Relaxed structures from a DFT study of a neutral Te atom on Si's site in clean Si(001)-2×1, with its top layer of Ge

They can include metastable forms and reference structures, such as a clean host or a free molecule. Learned potentials proposed many of the starting structures, and made any amorphous part.

A slab (Ge16H32Si207Te), relaxed in r2SCAN+rVV10 with the first 64 atoms held:
256
Lattice="15.3748 0 0 0 15.3748 0 0 0 32.5" pbc="T T F"
H 1.133 1.922 6
H 2.711 1.922 6
H 4.977 1.922 6
H 6.554 1.922 6
H 8.82 1.922 6
H 10.398 1.922 6
H 12.664 1.922 6
H 14.242 1.922 6
H 1.133 5.766 6
H 2.711 5.766 6
H 4.977 5.766 6
H 6.554 5.766 6
H 8.82 5.766 6
H 10.398 5.766 6
H 12.664 5.766 6
H 14.242 5.766 6
H 1.133 9.609 6
H 2.711 9.609 6
H 4.977 9.609 6
H 6.554 9.609 6
H 8.82 9.609 6
H 10.398 9.609 6
H 12.664 9.609 6
H 14.242 9.609 6
H 1.133 13.453 6
H 2.711 13.453 6
H 4.977 13.453 6
H 6.554 13.453 6
H 8.82 13.453 6
H 10.398 13.453 6
H 12.664 13.453 6
H 14.242 13.453 6
Si 0 1.922 6.968
Si 3.844 1.922 6.968
Si 7.687 1.922 6.968
Si 11.531 1.922 6.968
Si 0 5.766 6.968
Si 3.844 5.766 6.968
Si 7.687 5.766 6.968
Si 11.531 5.766 6.968
Si 0 9.609 6.968
Si 3.844 9.609 6.968
Si 7.687 9.609 6.968
Si 11.531 9.609 6.968
Si 0 13.453 6.968
Si 3.844 13.453 6.968
Si 7.687 13.453 6.968
Si 11.531 13.453 6.968
Si 0 0 8.327
Si 3.844 0 8.327
Si 7.687 0 8.327
Si 11.531 0 8.327
Si 0 3.844 8.327
Si 3.844 3.844 8.327
Si 7.687 3.844 8.327
Si 11.531 3.844 8.327
Si 0 7.687 8.327
Si 3.844 7.687 8.327
Si 7.687 7.687 8.327
Si 11.531 7.687 8.327
Si 0 11.531 8.327
Si 3.844 11.531 8.327
Si 7.687 11.531 8.327
Si 11.531 11.531 8.327
Si 1.922 0 9.681
Si 5.765 0 9.687
Si 9.609 0 9.681
Si 13.453 0 9.687
Si 1.922 3.844 9.681
Si 5.766 3.844 9.687
Si 9.61 3.844 9.681
Si 13.453 3.844 9.687
Si 1.922 7.687 9.681
Si 5.765 7.688 9.687
Si 9.609 7.687 9.681
Si 13.453 7.687 9.687
Si 1.922 11.531 9.681
Si 5.766 11.531 9.687
Si 9.609 11.531 9.681
Si 13.453 11.531 9.687
Si 1.921 1.922 11.037
Si 5.765 1.922 11.048
Si 9.61 1.922 11.037
Si 13.453 1.922 11.048
Si 1.921 5.766 11.038
Si 5.766 5.766 11.048
Si 9.61 5.765 11.038
Si 13.453 5.766 11.048
Si 1.921 9.609 11.037
Si 5.766 9.609 11.048
Si 9.611 9.609 11.037
Si 13.453 9.609 11.048
Si 1.921 13.453 11.037
Si 5.766 13.453 11.048
Si 9.61 13.453 11.037
Si 13.453 13.453 11.047
Si 0.006 1.921 12.402
Si 3.836 1.921 12.4
Si 7.694 1.921 12.4
Si 11.525 1.922 12.403
Si 0.006 5.765 12.403
Si 3.837 5.766 12.401
Si 7.694 5.765 12.401
Si 11.526 5.766 12.403
Si 0.006 9.61 12.403
Si 3.837 9.61 12.4
Si 7.695 9.61 12.4
Si 11.525 9.61 12.402
Si 0.005 13.453 12.401
Si 3.837 13.452 12.401
Si 7.694 13.453 12.401
Si 11.526 13.453 12.401
Si 0.008 -0.001 13.761
Si 3.833 -0.001 13.759
Si 7.699 0 13.761
Si 11.524 -0.001 13.761
Si 0.005 3.843 13.762
Si 3.828 3.843 13.759
Si 7.696 3.842 13.759
Si 11.521 3.844 13.762
Si 0.01 7.687 13.762
Si 3.835 7.689 13.759
Si 7.703 7.688 13.759
Si 11.526 7.688 13.762
Si 0.007 11.532 13.761
Si 3.832 11.531 13.761
Si 7.698 11.532 13.759
Si 11.523 11.532 13.761
Si 13.453 -0.001 15.103
Si 1.917 3.842 15.14
Si 5.761 3.84 15.094
Si 9.607 3.842 15.14
Si 13.45 3.842 15.104
Si 1.925 7.689 15.14
Si 5.77 7.691 15.094
Si 9.614 7.689 15.14
Si 13.456 7.689 15.104
Si 1.919 11.534 15.14
Si 5.765 11.533 15.096
Si 9.61 11.535 15.138
Si 13.453 11.532 15.103
Si 1.921 15.371 15.138
Si 5.766 15.372 15.096
Si 9.612 15.372 15.14
Si 5.758 1.92 16.447
Si 5.766 5.766 16.437
Si 5.773 9.611 16.447
Si 5.766 13.453 16.45
Si 1.907 1.917 16.504
Si 9.614 1.919 16.507
Si 13.446 1.92 16.455
Si 1.913 5.766 16.506
Si 9.618 5.765 16.506
Si 13.453 5.766 16.453
Si 1.917 9.612 16.507
Si 9.624 9.614 16.504
Si 13.46 9.611 16.455
Si 1.92 13.452 16.511
Si 9.611 13.453 16.511
Si 13.453 13.453 16.456
Si 3.861 1.904 17.829
Si 7.654 1.902 17.827
Si 11.557 1.926 17.85
Si 15.336 1.914 17.844
Si 3.876 5.766 17.823
Si 7.655 5.765 17.823
Si 11.564 5.764 17.846
Si 15.342 5.767 17.846
Si 3.877 9.629 17.827
Si 7.67 9.627 17.829
Si 11.57 9.617 17.844
Si 15.349 9.605 17.85
Si 3.875 13.453 17.837
Si 7.656 13.452 17.837
Si 11.56 13.454 17.844
Si 15.345 13.452 17.844
Si 11.563 0.001 19.204
Si 3.846 3.841 19.173
Si 7.685 3.836 19.17
Si 11.587 3.847 19.214
Si 15.321 3.84 19.195
Si 3.847 7.696 19.17
Si 7.685 7.691 19.173
Si 11.585 7.691 19.195
Si 15.318 7.683 19.214
Si 3.906 11.538 19.205
Si 7.665 11.538 19.205
Si 11.59 11.537 19.209
Si 15.343 11.53 19.204
Si 3.867 15.368 19.205
Si 7.625 15.368 19.205
Si 15.315 15.369 19.209
Si 1.904 0.001 20.48
Si 5.769 3.666 20.531
Si 1.904 3.831 20.472
Si 9.619 3.838 20.485
Si 1.912 7.693 20.485
Si 9.627 7.7 20.472
Si 5.762 7.866 20.531
Si 1.941 11.535 20.466
Si 9.627 11.53 20.48
Si 9.59 15.371 20.466
Si 13.434 0.001 20.657
Si 13.465 3.848 20.67
Si 13.44 7.683 20.67
Si 5.79 11.544 20.651
Si 13.472 11.531 20.656
Si 5.741 15.361 20.651
Si 1.892 1.921 21.814
Si 9.611 1.912 21.811
Si 1.84 5.756 21.791
Si 9.692 5.775 21.791
Si 1.92 9.619 21.81
Si 9.639 9.61 21.814
Si 1.923 13.449 21.817
Si 9.608 13.457 21.817
Si 13.453 13.453 22.047
Si 5.747 1.883 22.088
Si 13.473 1.918 22.051
Te 5.766 5.766 22.134
Si 13.453 5.765 22.076
Si 5.784 9.648 22.088
Si 13.432 9.613 22.051
Si 5.766 13.453 22.061
Si 7.78 1.814 23.318
Si 0.098 1.856 23.317
Si 3.72 2.041 23.314
Si 11.464 2.023 23.297
Si 11.455 5.675 23.331
Si 0.075 5.857 23.332
Si 0.067 9.509 23.296
Si 7.812 9.489 23.315
Si 3.751 9.716 23.318
Si 11.433 9.675 23.317
Si 3.764 13.304 23.324
Si 11.457 13.312 23.318
Si 0.074 13.594 23.318
Si 7.767 13.602 23.325
Si 3.456 5.539 23.5
Si 8.077 5.994 23.501
Ge 0.937 11.547 24.124
Ge 8.658 11.555 24.111
Ge 2.875 15.35 24.111
Ge 10.594 15.359 24.124
Ge 8.718 3.817 24.183
Ge 2.811 7.714 24.182
Ge 0.775 3.854 24.451
Ge 10.761 7.677 24.455
Ge 0.511 0.028 24.898
Ge 8.212 0.018 24.936
Ge 11.088 3.822 24.903
Ge 0.442 7.71 24.902
Ge 3.318 11.513 24.935
Ge 11.021 11.503 24.898
Ge 3.275 3.72 25.069
Ge 8.261 7.812 25.071

A slab (Ge16H32Si207Te), relaxed in r2SCAN+rVV10 with the first 64 atoms held:
256
Lattice="15.3748 0 0 0 15.3748 0 0 0 32.5" pbc="T T F"
H 1.133 1.922 6
H 2.711 1.922 6
H 4.977 1.922 6
H 6.554 1.922 6
H 8.82 1.922 6
H 10.398 1.922 6
H 12.664 1.922 6
H 14.242 1.922 6
H 1.133 5.766 6
H 2.711 5.766 6
H 4.977 5.766 6
H 6.554 5.766 6
H 8.82 5.766 6
H 10.398 5.766 6
H 12.664 5.766 6
H 14.242 5.766 6
H 1.133 9.609 6
H 2.711 9.609 6
H 4.977 9.609 6
H 6.554 9.609 6
H 8.82 9.609 6
H 10.398 9.609 6
H 12.664 9.609 6
H 14.242 9.609 6
H 1.133 13.453 6
H 2.711 13.453 6
H 4.977 13.453 6
H 6.554 13.453 6
H 8.82 13.453 6
H 10.398 13.453 6
H 12.664 13.453 6
H 14.242 13.453 6
Si 0 1.922 6.968
Si 3.844 1.922 6.968
Si 7.687 1.922 6.968
Si 11.531 1.922 6.968
Si 0 5.766 6.968
Si 3.844 5.766 6.968
Si 7.687 5.766 6.968
Si 11.531 5.766 6.968
Si 0 9.609 6.968
Si 3.844 9.609 6.968
Si 7.687 9.609 6.968
Si 11.531 9.609 6.968
Si 0 13.453 6.968
Si 3.844 13.453 6.968
Si 7.687 13.453 6.968
Si 11.531 13.453 6.968
Si 0 0 8.327
Si 3.844 0 8.327
Si 7.687 0 8.327
Si 11.531 0 8.327
Si 0 3.844 8.327
Si 3.844 3.844 8.327
Si 7.687 3.844 8.327
Si 11.531 3.844 8.327
Si 0 7.687 8.327
Si 3.844 7.687 8.327
Si 7.687 7.687 8.327
Si 11.531 7.687 8.327
Si 0 11.531 8.327
Si 3.844 11.531 8.327
Si 7.687 11.531 8.327
Si 11.531 11.531 8.327
Si 1.922 0 9.682
Si 5.766 0 9.687
Si 9.609 0 9.681
Si 13.453 0 9.687
Si 1.922 3.844 9.682
Si 5.765 3.844 9.687
Si 9.609 3.843 9.682
Si 13.453 3.844 9.687
Si 1.922 7.688 9.682
Si 5.766 7.688 9.687
Si 9.609 7.688 9.682
Si 13.453 7.688 9.687
Si 1.922 11.531 9.681
Si 5.765 11.531 9.687
Si 9.609 11.531 9.682
Si 13.453 11.531 9.687
Si 1.921 1.922 11.038
Si 5.766 1.922 11.047
Si 9.61 1.921 11.038
Si 13.453 1.922 11.048
Si 1.921 5.766 11.038
Si 5.766 5.766 11.047
Si 9.61 5.766 11.038
Si 13.453 5.766 11.048
Si 1.921 9.61 11.038
Si 5.765 9.609 11.047
Si 9.61 9.609 11.038
Si 13.453 9.609 11.048
Si 1.922 13.453 11.037
Si 5.766 13.453 11.047
Si 9.609 13.453 11.037
Si 13.453 13.453 11.046
Si 0.006 1.921 12.402
Si 3.838 1.92 12.401
Si 7.694 1.92 12.401
Si 11.525 1.921 12.402
Si 0.005 5.766 12.402
Si 3.838 5.766 12.401
Si 7.693 5.765 12.401
Si 11.525 5.766 12.402
Si 0.006 9.61 12.402
Si 3.838 9.611 12.401
Si 7.693 9.611 12.401
Si 11.525 9.61 12.403
Si 0.005 13.453 12.4
Si 3.838 13.453 12.4
Si 7.693 13.453 12.401
Si 11.526 13.453 12.4
Si 3.833 -0.001 13.761
Si 7.696 -0.001 13.76
Si 11.523 -0.001 13.761
Si 0.009 3.844 13.761
Si 3.835 3.843 13.758
Si 7.701 3.843 13.759
Si 11.525 3.844 13.76
Si 0.005 7.688 13.76
Si 3.831 7.688 13.759
Si 7.696 7.688 13.758
Si 11.521 7.687 13.761
Si 0.008 11.533 13.761
Si 3.835 11.532 13.76
Si 7.698 11.532 13.761
Si 11.523 11.533 13.76
Si 0.007 15.373 13.76
Si 1.924 3.842 15.138
Si 5.768 3.84 15.096
Si 9.613 3.842 15.139
Si 13.455 3.843 15.103
Si 1.918 7.69 15.138
Si 5.763 7.691 15.096
Si 9.606 7.689 15.139
Si 13.451 7.689 15.104
Si 1.923 11.536 15.137
Si 5.766 11.535 15.101
Si 9.611 11.535 15.138
Si 13.452 11.534 15.103
Si 1.92 15.371 15.138
Si 5.765 15.371 15.101
Si 9.608 15.37 15.137
Si 13.453 15.373 15.102
Si 5.766 5.765 16.44
Si 1.917 1.918 16.503
Si 5.768 1.92 16.45
Si 9.621 1.917 16.502
Si 13.458 1.919 16.453
Si 1.914 5.766 16.504
Si 9.617 5.766 16.505
Si 13.453 5.766 16.452
Si 1.91 9.614 16.501
Si 5.763 9.611 16.451
Si 9.614 9.612 16.503
Si 13.447 9.612 16.453
Si 1.922 13.453 16.511
Si 5.766 13.453 16.458
Si 9.61 13.453 16.512
Si 13.453 13.453 16.456
Si 3.871 1.902 17.829
Si 7.668 1.902 17.828
Si 11.567 1.913 17.839
Si 15.35 1.92 17.844
Si 3.875 5.767 17.824
Si 7.656 5.764 17.825
Si 11.562 5.77 17.843
Si 15.344 5.762 17.843
Si 3.863 9.629 17.827
Si 7.66 9.628 17.831
Si 11.556 9.611 17.845
Si 15.339 9.619 17.838
Si 3.873 13.456 17.844
Si 7.659 13.45 17.844
Si 11.559 13.455 17.843
Si 15.347 13.451 17.842
Si 3.841 3.838 19.169
Si 7.686 3.838 19.176
Si 11.582 3.84 19.185
Si 15.323 3.842 19.207
Si 3.845 7.694 19.175
Si 7.69 7.692 19.171
Si 11.582 7.689 19.208
Si 15.323 7.693 19.184
Si 3.867 11.536 19.206
Si 7.634 11.533 19.216
Si 11.559 11.534 19.201
Si 15.317 11.535 19.209
Si 3.897 15.372 19.215
Si 7.664 15.37 19.206
Si 11.589 15.372 19.21
Si 15.347 15.372 19.2
Si 5.758 3.66 20.528
Si 1.91 3.829 20.49
Si 9.632 3.829 20.475
Si 1.899 7.704 20.474
Si 9.621 7.702 20.494
Si 5.772 7.871 20.529
Si 1.905 11.537 20.483
Si 9.599 11.536 20.484
Si 1.932 15.37 20.483
Si 9.626 15.371 20.484
Si 13.429 11.537 20.65
Si 13.477 15.369 20.65
Si 13.44 3.841 20.652
Si 13.467 7.691 20.652
Si 5.741 11.543 20.652
Si 5.79 15.362 20.652
Si 1.92 1.911 21.822
Si 9.629 1.92 21.813
Si 1.859 5.775 21.782
Si 9.672 5.757 21.787
Si 1.902 9.614 21.812
Si 9.611 9.62 21.825
Si 1.921 13.454 21.825
Si 9.611 13.453 21.825
Si 13.456 1.916 22.036
Si 13.454 5.766 22.036
Si 13.451 9.617 22.037
Si 13.454 13.453 22.046
Si 5.779 1.884 22.089
Te 5.765 5.765 22.125
Si 5.753 9.648 22.09
Si 5.766 13.452 22.059
Si 3.753 1.793 23.314
Si 11.462 1.787 23.298
Si 0.074 2.032 23.304
Si 7.805 2.038 23.311
Si 0.061 5.642 23.307
Si 11.473 5.889 23.31
Si 3.725 9.493 23.309
Si 11.458 9.498 23.306
Si 0.071 9.745 23.297
Si 7.779 9.737 23.318
Si 0.076 13.321 23.311
Si 7.767 13.31 23.313
Si 3.765 13.595 23.313
Si 11.456 13.583 23.311
Si 8.055 5.582 23.477
Si 3.474 5.948 23.475
Ge 10.603 11.54 24.128
Ge 2.897 11.555 24.12
Ge 0.93 15.364 24.128
Ge 8.634 15.35 24.119
Ge 2.848 3.792 24.197
Ge 10.668 3.835 24.174
Ge 0.864 7.696 24.174
Ge 8.683 7.738 24.198
Ge 3.304 0.004 24.925
Ge 11 0.004 24.909
Ge 0.471 3.827 24.918
Ge 11.06 7.703 24.92
Ge 0.53 11.527 24.911
Ge 8.229 11.528 24.926
Ge 8.294 3.738 25.028
Ge 3.237 7.793 25.026

A slab (Ge16H32Si207Te), relaxed in r2SCAN+rVV10 with the first 64 atoms held:
256
Lattice="15.3748 0 0 0 15.3748 0 0 0 32.5" pbc="T T F"
H 1.133 1.922 6
H 2.711 1.922 6
H 4.977 1.922 6
H 6.554 1.922 6
H 8.82 1.922 6
H 10.398 1.922 6
H 12.664 1.922 6
H 14.242 1.922 6
H 1.133 5.766 6
H 2.711 5.766 6
H 4.977 5.766 6
H 6.554 5.766 6
H 8.82 5.766 6
H 10.398 5.766 6
H 12.664 5.766 6
H 14.242 5.766 6
H 1.133 9.609 6
H 2.711 9.609 6
H 4.977 9.609 6
H 6.554 9.609 6
H 8.82 9.609 6
H 10.398 9.609 6
H 12.664 9.609 6
H 14.242 9.609 6
H 1.133 13.453 6
H 2.711 13.453 6
H 4.977 13.453 6
H 6.554 13.453 6
H 8.82 13.453 6
H 10.398 13.453 6
H 12.664 13.453 6
H 14.242 13.453 6
Si 0 1.922 6.968
Si 3.844 1.922 6.968
Si 7.687 1.922 6.968
Si 11.531 1.922 6.968
Si 0 5.766 6.968
Si 3.844 5.766 6.968
Si 7.687 5.766 6.968
Si 11.531 5.766 6.968
Si 0 9.609 6.968
Si 3.844 9.609 6.968
Si 7.687 9.609 6.968
Si 11.531 9.609 6.968
Si 0 13.453 6.968
Si 3.844 13.453 6.968
Si 7.687 13.453 6.968
Si 11.531 13.453 6.968
Si 0 0 8.327
Si 3.844 0 8.327
Si 7.687 0 8.327
Si 11.531 0 8.327
Si 0 3.844 8.327
Si 3.844 3.844 8.327
Si 7.687 3.844 8.327
Si 11.531 3.844 8.327
Si 0 7.687 8.327
Si 3.844 7.687 8.327
Si 7.687 7.687 8.327
Si 11.531 7.687 8.327
Si 0 11.531 8.327
Si 3.844 11.531 8.327
Si 7.687 11.531 8.327
Si 11.531 11.531 8.327
Si 1.922 0 9.681
Si 5.766 0 9.687
Si 9.609 0 9.681
Si 13.453 0 9.687
Si 1.922 3.844 9.681
Si 5.765 3.844 9.687
Si 9.609 3.844 9.681
Si 13.453 3.844 9.687
Si 1.922 7.687 9.681
Si 5.766 7.687 9.687
Si 9.61 7.687 9.681
Si 13.453 7.687 9.687
Si 1.922 11.531 9.681
Si 5.765 11.531 9.687
Si 9.609 11.531 9.681
Si 13.453 11.531 9.687
Si 1.921 1.922 11.037
Si 5.766 1.922 11.048
Si 9.611 1.922 11.037
Si 13.453 1.922 11.048
Si 1.921 5.765 11.038
Si 5.766 5.766 11.048
Si 9.61 5.766 11.038
Si 13.453 5.766 11.048
Si 1.92 9.609 11.037
Si 5.765 9.609 11.048
Si 9.61 9.609 11.037
Si 13.453 9.609 11.048
Si 1.921 13.453 11.037
Si 5.766 13.453 11.048
Si 9.61 13.453 11.037
Si 13.453 13.453 11.047
Si 0.006 1.921 12.402
Si 3.837 1.921 12.4
Si 7.695 1.92 12.4
Si 11.525 1.922 12.402
Si 0.006 5.765 12.403
Si 3.837 5.766 12.401
Si 7.694 5.765 12.401
Si 11.525 5.766 12.403
Si 0.006 9.609 12.402
Si 3.836 9.611 12.4
Si 7.694 9.61 12.4
Si 11.525 9.61 12.402
Si 0.005 13.452 12.401
Si 3.837 13.454 12.401
Si 7.694 13.452 12.401
Si 11.526 13.454 12.401
Si 3.832 0.001 13.761
Si 7.698 -0.001 13.759
Si 11.523 0 13.761
Si 0.01 3.843 13.762
Si 3.835 3.843 13.759
Si 7.703 3.842 13.759
Si 11.526 3.844 13.761
Si 0.005 7.687 13.762
Si 3.828 7.689 13.759
Si 7.696 7.688 13.759
Si 11.521 7.688 13.762
Si 0.008 11.531 13.761
Si 3.833 11.532 13.759
Si 7.699 11.53 13.761
Si 11.524 11.533 13.761
Si 0.007 15.373 13.761
Si 13.453 -0.001 15.103
Si 1.925 3.842 15.14
Si 5.77 3.839 15.094
Si 9.614 3.842 15.14
Si 13.456 3.842 15.104
Si 1.917 7.689 15.14
Si 5.761 7.692 15.094
Si 9.606 7.689 15.14
Si 13.45 7.689 15.104
Si 1.921 11.535 15.138
Si 5.766 11.533 15.096
Si 9.612 11.533 15.14
Si 13.453 11.532 15.103
Si 1.919 15.372 15.14
Si 5.765 15.373 15.097
Si 9.61 15.371 15.138
Si 5.773 1.92 16.448
Si 5.766 5.766 16.437
Si 5.758 9.611 16.448
Si 5.765 13.453 16.449
Si 1.918 1.919 16.507
Si 9.624 1.917 16.504
Si 13.46 1.92 16.455
Si 1.913 5.765 16.506
Si 9.618 5.766 16.506
Si 13.453 5.765 16.452
Si 1.907 9.614 16.504
Si 9.614 9.612 16.507
Si 13.446 9.611 16.455
Si 1.92 13.453 16.511
Si 9.611 13.452 16.511
Si 13.453 13.453 16.455
Si 3.877 1.902 17.828
Si 7.67 1.904 17.83
Si 11.57 1.914 17.844
Si 15.349 1.926 17.85
Si 3.876 5.764 17.823
Si 7.655 5.767 17.823
Si 11.564 5.766 17.845
Si 15.342 5.765 17.845
Si 3.861 9.627 17.829
Si 7.654 9.63 17.828
Si 15.336 9.618 17.844
Si 3.875 13.452 17.837
Si 7.656 13.454 17.837
Si 11.56 13.451 17.844
Si 15.345 13.454 17.843
Si 11.557 9.605 17.85
Si 15.343 0 19.204
Si 3.847 3.836 19.171
Si 7.685 3.841 19.174
Si 11.585 3.84 19.194
Si 15.319 3.848 19.214
Si 3.846 7.69 19.173
Si 7.684 7.696 19.17
Si 11.587 7.683 19.214
Si 15.321 7.691 19.194
Si 3.867 11.538 19.206
Si 7.625 11.539 19.205
Si 11.563 11.53 19.204
Si 15.315 11.537 19.209
Si 3.906 15.367 19.205
Si 7.664 15.368 19.206
Si 11.59 15.368 19.209
Si 9.627 0.001 20.481
Si 5.763 3.666 20.532
Si 1.913 3.838 20.484
Si 9.628 3.832 20.472
Si 1.904 7.699 20.471
Si 9.618 7.692 20.484
Si 5.768 7.865 20.531
Si 1.904 11.531 20.481
Si 9.59 11.536 20.467
Si 1.941 15.369 20.467
Si 13.472 0 20.656
Si 13.441 3.848 20.669
Si 13.466 7.683 20.669
Si 5.741 11.544 20.651
Si 13.434 11.53 20.656
Si 5.79 15.363 20.652
Si 1.92 1.911 21.808
Si 9.64 1.922 21.814
Si 1.839 5.774 21.792
Si 9.693 5.756 21.793
Si 1.893 9.609 21.812
Si 9.611 9.619 21.809
Si 9.609 13.45 21.819
Si 1.923 13.457 21.819
Si 13.433 1.918 22.05
Si 13.473 9.613 22.05
Si 13.453 13.453 22.047
Si 5.785 1.884 22.089
Te 5.767 5.766 22.136
Si 13.453 5.766 22.075
Si 5.747 9.648 22.087
Si 5.766 13.453 22.063
Si 3.749 1.818 23.316
Si 11.434 1.859 23.316
Si 0.068 2.019 23.294
Si 7.813 2.039 23.315
Si 0.075 5.671 23.331
Si 11.457 5.857 23.332
Si 3.72 9.493 23.313
Si 11.463 9.51 23.294
Si 0.099 9.673 23.315
Si 7.781 9.712 23.317
Si 0.074 13.309 23.319
Si 7.767 13.301 23.327
Si 3.764 13.605 23.326
Si 11.458 13.598 23.32
Si 8.08 5.532 23.503
Si 3.454 5.996 23.501
Ge 2.874 11.559 24.112
Ge 10.594 11.55 24.123
Ge 8.66 15.347 24.112
Ge 0.937 15.355 24.124
Ge 2.809 3.821 24.181
Ge 8.721 7.709 24.181
Ge 0.774 7.674 24.449
Ge 10.764 3.856 24.458
Ge 3.318 0.023 24.935
Ge 11.023 0.032 24.9
Ge 0.441 3.817 24.901
Ge 11.09 7.712 24.902
Ge 0.51 11.5 24.899
Ge 8.213 11.508 24.936
Ge 8.264 3.715 25.073
Ge 3.272 7.815 25.07
